[LDA] wurtzite GaN [P63mc], +2% biaxial strain in the (0001) plane: minimum optical phonon frequency ω_min at the Γ point (imaginary modes negative) = 139.2 1/cm